Computed values

When Pt at the (11-21)[1-100] symmetric tilt grain boundary in hcp Ru (substituting on the most open Ru site, one solute atom per 0.84 nm²) is calculated with r²SCAN (remark: this method missed its lab check), the segregation energy from a substitutional site in bulk Ru (negative if bound) is -0.12 eV.
We ran r²SCAN on interfacial Fe in the Ru(0001)/β-Si$_{3}$N$_{4}$(0001) coincidence-lattice supercell (solute at the most open of the Ru sites, 1.58 nm² of interface per solute, matching 25:3 surface unit cells, rotated 30°, Si$_{3}$N$_{4}$ at 2.6% and 2.6% strain) (remark: not checked against measurements; an idealized interface, with no sites tried inside the Si3N4) and found that its segregation energy from a substitutional site in bulk Ru (negative if bound) is -0.63 eV.
We ran r²SCAN on silver at the coincidence-lattice interface of ruthenium (0001) with the nitrogen-terminated (111) face of TiN (solute substitution for Ru at a distance of 0.8 Å from the interface plane, one solute per 1.01 nm², 16:13 surface-cell coincidence, 13.9° rotation, strain on TiN 0.3% and 0.3%) (remark: not checked against measurements; an idealized interface, with no sites tried inside the TiN) and found that its segregation energy from a substitutional site in bulk Ru (negative if bound) is -0.89 eV.
We ran r²SCAN on Zr at the coincidence boundary between Ru (0001) and 3C-SiC (111) terminated by Si (Γ = 1/0.76 atoms/nm², 4:3 interface supercell, twisted by 30°, SiC lattice strained 1.4% and 1.4%) (remark: not checked against measurements; an idealized interface, with no sites tried inside the SiC) and found that its segregation energy from a substitutional site in bulk Ru (negative if bound) (most stable site) is -1.62 eV.